Simulation summary

Task: estimate the MS2 result for Cd6S2SeTe3 (space group No. 8) (biaxially strained by +1% in the (001) plane).
Answer: hole eff. mass (directional harmonic avg.) 0.229 mₑ, strain energy 0.837 meV per atom and mean biaxial stress (tension positive) 0.511 GPa

Q: What does DFT-r2SCAN give for Rb2K2AgAuSb2 (space group No. 6) (remark: doubtful)?
A: The hole eff. mass (directional harmonic avg.) is 1.539 mₑ.

Q: What does r2SCAN+rVV10 give for boron monoselenide (space group No. 42)?
A: The hole eff. mass (directional harmonic avg.) is 0.643 mₑ and the median ħω of optical transitions is 6.433 eV.

Q: What does DFT-r2SCAN give for BeZn3TeS3 (space group No. 38)?
A: The hole eff. mass (directional harmonic avg.) is 0.360 mₑ and the median ħω of optical transitions is 6.353 eV.

Q: What does DFT-r2SCAN give for chalcopyrite silver aluminum telluride (biaxially strained by +1.5% in the (100) plane)?
A: The hole eff. mass (directional harmonic avg.) is 0.329 mₑ, the strain energy is 2.237 meV per atom and the mean biaxial stress (tension positive) is 0.772 GPa.

Q: What does EV93 give for ordered In0.125Ga0.375Al0.5N (space group No. 156) (+0.75% [0001] uniaxial strain)?
A: The hole eff. mass (directional harmonic avg.) is 0.839 mₑ.

Task: estimate the DFT-r2SCAN result for Ba2SrPbS4 (space group P2/m) (remark: doubtful).
Answer: hole eff. mass (directional harmonic avg.) 0.624 mₑ

Task: estimate the vdW-DF result for HgMoO4 (space group I41/a).
Answer: hole eff. mass (directional harmonic avg.) 2.413 mₑ

Q: What does LAK give for Ag3TlZrS4 (space group No. 215) (biaxially strained by -1% in the (001) plane)?
A: The hole eff. mass (directional harmonic avg.) is 0.852 mₑ.

Task: estimate the TPSS result for wurtzite copper hydride (biaxially strained by +2.4% in the (0001) plane).
Answer: hole eff. mass (directional harmonic avg.) 0.480 mₑ

Q: What does rMS-RPBEl give for a freestanding sheet of ordered SnSe0.5Te0.5?
A: The hole eff. mass (directional harmonic avg.) is 0.084 mₑ.

Task: estimate the DFT-PBEsol result for InAl4NSb4 (space group No. 82) (at a pressure of 1 GPa).
Answer: hole eff. mass (directional harmonic avg.) 0.501 mₑ, VRH shear modulus G 31.80 GPa, Hill Young's modulus EH 82.98 GPa, single-crystal elastic constant C11 105.6 GPa and single-crystal elastic constant C12 49.02 GPa

Task: estimate the r2SCAN+SOC result for Li2CdSTe (space group No. 156) (biaxially strained by +1.5% in the (0001) plane).
Answer: hole eff. mass (directional harmonic avg.) 0.352 mₑ

Task: estimate the DFT-PBEsol result for calcium nitride (space group No. 194).
Answer: hole eff. mass (directional harmonic avg.) 1.615 mₑ and median ħω of optical transitions 4.204 eV

Task: estimate the MGGAC result for ordered AgAlS1.5Te0.5 (space group No. 5) (remark: doubtful).
Answer: hole eff. mass (directional harmonic avg.) 1.536 mₑ

Task: estimate the optB88-vdW result for ZrSi2O6 (space group C222) (at 5 GPa) (remark: doubtful).
Answer: hole eff. mass (directional harmonic avg.) 1.693 mₑ

Q: What does DFT-PBEsol give for K3In2Br5 (space group I4/mmm) (-1.2% biaxial strain in the (100) plane) (remark: doubtful)?
A: The hole eff. mass (directional harmonic avg.) is 0.381 mₑ.

Task: estimate the BLYP result for ordered Mg0.4Zn0.6O (space group No. 44) (remark: doubtful).
Answer: hole eff. mass (directional harmonic avg.) 0.859 mₑ

Task: estimate the DFT-r2SCAN result for ordered Al0.5Ga0.5NbO4 (space group No. 8) (+0.5% [001] uniaxial strain) (remark: doubtful).
Answer: hole eff. mass (directional harmonic avg.) 2.609 mₑ

Task: estimate the rVV10 result for C5H5ClIN (space group No. 11) (-0.75% [001] uniaxial strain) (remark: doubtful).
Answer: hole eff. mass (directional harmonic avg.) 2.910 mₑ

Task: estimate the DFT-PBEsol result for potassium hexabromoplatinate(IV) (space group No. 128) ((001) in-plane biaxial strain of +2.25%, no out-of-plane cell relaxation) (remark: doubtful).
Answer: hole eff. mass (directional harmonic avg.) 1.184 mₑ

Q: What does PBEsol+U give for Cd3HgS3Se (space group Amm2)?
A: The hole eff. mass (directional harmonic avg.) is 0.150 mₑ.

Task: estimate the DFT-r2SCAN result for YScSe2O6F2 (space group No. 6) (biaxially strained by +1.6% in the (010) plane) (remark: doubtful).
Answer: hole eff. mass (directional harmonic avg.) 2.278 mₑ

Q: What does DFT-PBEsol give for Li2RaGeSe4 (space group No. 121) (-2.4% [100] uniaxial strain)?
A: The hole eff. mass (directional harmonic avg.) is 0.781 mₑ, the strain energy is 2.088 meV per atom and the σ (uniaxial, tension positive) is -1.065 GPa.